Calculated properties

trigonal Be3Zn3S5Se (P3m1), +2% equibiaxial strain in (0001) / r²SCAN / out-of-plane strain normal to (0001): -0.939 %
rhombohedral hafnium diselenide (HfSe2) (R-3m), +3% equibiaxial strain in (0001) / HSE06+D3 / out-of-plane strain normal to (0001): -1.419 %
Mo2SSeTe2 (R3m), -1.2% biaxial strain in the (0001) plane / r2SCAN+rVV10 / out-of-plane strain normal to (0001): 0.755 %
hexagonal NaBC (P6_3/mmc), +3% equibiaxial strain in (0001) / r²SCAN / out-of-plane strain normal to (0001): -0.176 %